Computed values

crystal & symmetry & functional & ΔH$_{mix}$ relative to SeP$_{2}$O$_{6}$F$_{2}$ (P$\bar{3}$) and SeAs$_{2}$O$_{6}$F$_{2}$ (P$\bar{3}$) [meV atom⁻¹] \\
\hline
SeAsPO$_{6}$F$_{2}$ & P3 & BEEF-vdW & 2.374 \\